r²SCAN predicts that YSiBr5 [P21/m] has a theoretical bandgap of 2.0 eV.